Simulation summary

Compound; Space group; Case; Functional; Remark; Result
CdHg2Se2S; Cmc2_1; -; r²SCAN+rVV10; -; "Wulff shape elongation 1.47; flatness of the crystal's equilibrium form 1.137; area fraction of the dominant facet family in the Wulff shape 30 %; ⟨γ⟩_Wulff 0.36 J/m²; formation energy at a particle size of 5 nm -0.309 eV/atom; Wulff shape sphericity Ψ 0.90"
FeCoAl2; P4/mmm; -; DFT (r2SCAN); -; "density ρ 5.97 g/cm^3; energy relative to competing phases 44 meV atom⁻¹; energy of cohesion 4.49 eV/atom; D(EF) 0.44 per eV per atom"
AlTa4C3 MAX phase(0001); -; slab: large; BEEF-vdW, on RPBE's structures; -; energy of adsorption Ead of oxygen at the BEEF-vdW level -2.28 eV
HfY4N5(31-2); C2/m; -; DFT (r2SCAN); -; surface formation energy 1.22 J/m²
SnPt2Ca2(101); C2/c; -; r²SCAN+rVV10; -; surface formation energy 1.06 J/m²
CrTa2B2; P4/mbm; -; r²SCAN+rVV10; -; "modulus of rigidity 228 GPa; Young's modulus (Y) 545 GPa"
TcIn7Ag8Te8Se8(11-1); C2; -; DFT (r2SCAN); perhaps lowered by a distortion; surface formation energy 0.34 J/m²
Ni6WTi; P-6m2; -; DFT (r2SCAN); -; "density ρ 10.54 g/cm^3; energy relative to competing phases 23 meV atom⁻¹; energy of cohesion 5.32 eV/atom; D(EF) 0.40 per eV per atom"
C16 NiZr2(312); I4/mcm; no spin; DFT (r2SCAN); -; work function Φ 3.75 eV
D022 Ni3V(111); -; no spin; DFT (r2SCAN); -; surface formation energy 2.84 J/m²
Zn4MgSe5; I-4; -; hybrid DFT (HSE06); -; "calculated minimum direct energy gap 2.71 eV; calculated electronic band gap Eg with SOC included 2.57 eV"
AlTa3C(010); Cmcm; -; DFT (r2SCAN); -; surface formation energy 2.61 J/m²
TaZrN2; P4/mmm; -; DFT (r2SCAN); -; bulk modulus 305 GPa
TaZrN3(100); Pnma; -; DFT (r2SCAN); -; surface formation energy 1.22 J/m²
MgHg2Cd2Te5; I-4m2; -; DFT (r2SCAN); -; clamped-ion permittivity ε∞ computed with the r2SCAN functional 8.93
Ni3Fe5Y2B2; P6mm; -; DFT (r2SCAN); -; ΔHf -0.29 eV/atom